wurtzite AlN in P63mc, Li on Al's site next to S on N's site, charge +2, spin 3/2, about C3v symmetry, nucleus: N with 4 Al at 1.87 to 1.90 Å, 2.91 Å from the atom with the most spin, mean of 6 alike by HSE06 hybrid DFT (remark: the ground state is unsure) => ¹⁴N A-tensor eigenvalue of smallest magnitude 0.05 MHz, principal component of A(¹⁴N) with the second-largest magnitude 0.06 MHz, largest-magnitude principal value of the ¹⁴N hyperfine tensor 2.22 MHz, core contribution to A$_{iso}$(¹⁴N) -0.65 MHz